Computed values

| Formula | Symmetry | Method | Result |
|---|---|---|---|
| HfRhSi₂ | No. 63 | r²SCAN | theoretical fundamental gap including spin–orbit effects 0.00 eV |
| YTe | No. 187 | r2SCAN+rVV10 | imaginary part of the interband dielectric function at 0.5 eV 0.00; imaginary part of the interband dielectric function at 0.75 eV 0.04; imaginary part of the interband dielectric function at 1 eV 1.3; imaginary part of the interband dielectric function at 1.25 eV 4.0; imaginary part of the interband dielectric function at 1.5 eV 7.4; imaginary part of the interband dielectric function at 2 eV 7.5 |